formula; space group; method; D(E) averaged from about 0.2 eV below to about 0.2 eV above E_F [states/eV per atom]
TiNbAlC; P63mc; optB88-vdW; 0.348